Computed values

Q: What does r²SCAN give for the (201) surface of MoReSi2 (P21)?
A: The surface energy per unit area is 2.5 J/m².

Q: What does r²SCAN give for the (110) surface of Ge2As2S7 (Pna21)?
A: The surface energy per unit area is 0.3 J/m².

Q: What does r²SCAN give for the (10-11) facet of AlOs₃Sc₂ (P6₃/mmc)?
A: The surface energy per unit area is 2.2 J/m².

Q: What does r²SCAN give for Be3WN4 (P-43m)?
A: The crystal density is 6.20 g cm⁻³, the signed distance to the hull of all other phases (positive above) is 21 meV atom⁻¹ and the cohesive energy is 5.77 eV/atom.

Task: estimate the strained cells' levels (r²SCAN, without spin-orbit coupling) result for Cd₂HgMg₃Sb₁₂ (C2) (temperature: 600, bands: hse06, carriers: holes, doping: 19).
Answer: hole deformation potential 1.1 eV

Q: What does TASK give for Zn₂SiO₄ (zinc orthosilicate) (Pmn2₁)?
A: The TASK-calculated energy separation between the lowest direct gap and the fundamental gap is 0.42 eV.

Task: estimate the r²SCAN result for Cu2GeTe2S (Imm2).
Answer: bulk modulus B 61 GPa

Task: estimate the r²SCAN result for Heusler TiFe₂Sb.
Answer: maximum local magnetic moment 1.72 μB, magnetic polarization J 0.00 T and modulus of the electron spin polarization P(EF) 0.00 %

Q: What does r²SCAN give for IrLaB (P4₂/mmc)?
A: The calculated Eg is 0.0 eV.

Task: estimate the r²SCAN+rVV10 result for the (001) surface of AgAuIn2S4 (I-42m) (remark: may be polar).
Answer: surface energy per unit area 1.0 J/m²

Q: What does r²SCAN give for TiAl₉Cu₅S₂₀ (Cm)?
A: The formation energy is -1.0 eV/atom.

Task: estimate the r²SCAN result for Ti₈Be₆Pb₂Sr₇O₃₁ (P2).
Answer: G-modulus 86 GPa and modulus of elasticity 218 GPa

Task: estimate the r²SCAN result for the (100) facet of elpasolite CrKCs₂F₆.
Answer: surface energy per unit area 0.4 J/m²

Q: What does G₀W₀@r²SCAN give for Bi₃S₄ (R-3m) (start: r²SCAN)?
A: The inelastic lifetime τ of 2 eV electrons in the G0W0 approximation is 3.3 fs, the G0W0 electron inelastic mean free path at 2 eV is 1.5 nm, the G0W0 quasiparticle lifetime of holes 2 eV below the Fermi level is 19.0 fs, the inelastic scattering length of holes at 2 eV in the G0W0 approximation is 4.5 nm and the G0W0 electron inelastic mean free path at 5 eV is 1.9 nm.

Q: What does RPBE give for SmPd2Bi (Fm-3m) (compare: mixture) (remark: 4f levels left out)?
A: The volume calculated with the RPBE functional is 22.24 Å3/atom and the RPBE enthalpy of formation ΔHf at 0 K is -0.709 eV/atom.

Task: estimate the r²SCAN result for CoReTh (Imma).
Answer: crystal density 14.40 g cm⁻³, signed distance to the hull of all other phases (positive above) 49 meV atom⁻¹, cohesive energy 6.14 eV/atom and density of states at the Fermi level 0.70 per eV per atom